First-principles data

| Crystal | Space group | Case | Theory | Remark | Result |
|---|---|---|---|---|---|
| HZO (HfZrO4) | Pc | complex formed by an aluminum atom occupying a hafnium lattice site and the hydrogen interstitial (Al(Hf)–H(i)), polar orthorhombic phase, Hf and Zr in alternate (001) planes, charge -2, atom: Al with 6 O at 1.89 to 2.11 Å, part of the defect | PBEsol ΔSCF on r²SCAN geometries | such values missed their lab check, which had only other elements | Al 2p XPS chemical shift vs. Al on the Hf site (q = -1) -0.15 eV |
| amorphous ZrO2 on an amorphous Al2O3 substrate | - | Al atom (bonded to 4 O at 1.82 to 2.05 Å; 1.8 Å from the defect's centre; 0.1 Å into the amorphous Al2O3 from the interface) at an O vacancy (charge 0; 0.6 Å into the amorphous ZrO2 from the interface) in a stack | PBEsol ΔSCF on HSE06 geometries | atoms' shifts narrowly missed their lab check; one small model of the interface; the frozen core made Al's shifts 12% off in test molecules | ΔBE(Al 2p) vs. the interior mean of defect-free amorphous Al2O3 -0.21 eV; Al 2p initial-state shift with respect to the average binding energy in the interior of the amorphous Al2O3 without the defect 0.77 eV; screening contribution to the Al 2p binding-energy shift with respect to the average inside the a-Al2O3 without the defect -0.98 eV |
| Al2O3 on As-terminated GaAs(001) | - | Al atom (bonded to 5 O at 1.80 to 2.06 Å; 5.9 Å into the amorphous Al2O3 from the interface) in a stack | r²SCAN ΔSCF on HSE06 geometries | atoms' shifts narrowly missed their lab check; one small model of the interface; the frozen core made Al's shifts 12% off in test molecules | EB − ⟨EB⟩ for Al 2p (average taken inside the amorphous Al2O3) 0.63 eV |
| c-silicon | - | complex formed by a substitutional aluminum impurity and the carbon interstitial (Al(Si)–C(i)), charge -1, atom: Al with 5 Si at 2.43 to 3.09 Å, part of the defect | r²SCAN ΔSCF | such values missed their lab check, which had only other elements; one k-point can split like atoms by about 0.3 eV | Al 2p XPS chemical shift vs. Al on the Si site (q = -1) 0.78 eV; Al 2p initial-state CLS vs. Al_Si (q = -1) 0.82 eV; core-hole screening contribution to the Al 2p binding-energy shift with respect to substitutional Al_Si with charge -1 -0.04 eV |